Within rev-vdW-DF2, subsurface interstitial F under the Si-terminated CoSi2(111) surface (the most weakly bound atom of an adsorbed layer of 4.0 F atoms/nm² (2 per cell), with the others left on the surface, most stable site up to 2.58 Å deep) (remark: metastable, as a structure with a displaced host atom lies lower) is found to have a smallest of the three fluorine vibration frequencies in the rigid-lattice approximation of 129 cm-1, a ν_mid(F) (middle of 3 modes, fixed host) of 330 cm-1 and a F local vibrational mode (LVM) frequency, highest of three, host frozen of 485 cm-1.